* α-cristobalite SiO2(101) surface with a single-silanol density of 4.9 nm⁻², reaction O-Ru(C5H5)* + H2 → O-RuH* + CpH (co-reactant's ligand exchange; following O-H* + RuCp2 → O-Ru(C5H5)* + CpH; the grafted Ru is bonded to one O and one OH of the surface), A = 1.63 nm² per surface cell: RPBE//r2SCAN+rVV10 (remark: r2SCAN+rVV10 missed its lab check on barriers; a spin crossing wasn't calculated) activation energy from the adsorbed state 1.22 eV, apparent activation energy (TS relative to the separated reactants) 1.17 eV, reverse reaction barrier relative to the adsorbed product state 0.98 eV, energetic span of the reaction path, desorption included (largest rise from any state to a later one) 2.52 eV